Computed values

dangling bond of Si3≡Si• type near the Si(001)/SiO₂ interface, 0.7 Å into the Si from interface 2, total charge 0, reaction: Si-H → bare Si + H on a nearby anion
functional: RPBE + transition-state theory with a kT/h prefactor
remark: one path at one site in one model; the same calculation in HSE06 missed its lab check
base-10 logarithm of the zero-point-corrected forward rate in s⁻¹ at 125 °C: -14.4
base-10 logarithm of the zero-point-corrected forward rate in s⁻¹ at 400 °C: -3.0